DFT results

PH3 adsorbed at the Zn site of MgO(001) by PBE-D3 => d(adsorbate–site) 2.74 angstrom, shift of the vacuum level -0.41 eV